First-principles data

SCAN run on orthorhombic barium magnesium cadmium antimonide BaMgCdSb₂ [F222, orthorhombic] (remark: doubtful: it includes the strain energy of another functional's geometry) finished: energy of mixing from BaMg2Sb2 and BaCd2Sb2 in the I4/mmm structure = -16.14 meV/atom